Computed values

compound & system & functional & remark & length of the shortest nickel–aluminum bond [Å] & Ni-Al bond length (max) [Å] & shortest Ni–Ni bond [Å] & Ni-Ni bond length (max) [Å] & nickel–silicon bond distance to the adsorbate [Å] \\
\hline
pristine NiAl(110) & surface Ni atom (bonded to 6 Al and 4 Ni, and to Si of the adsorbate; 0.1 Å below the adsorbate-free surface's top heavy atom) beside reacted Si2Cl6 (split into Cl5Si2 (on Ni) and Cl (on Al and Ni)), adsorbed at an areal density of 1.08/nm² & r²SCAN+rVV10 & other products may be lower & 2.43 & 2.51 & 2.81 & 2.95 & 2.18 \\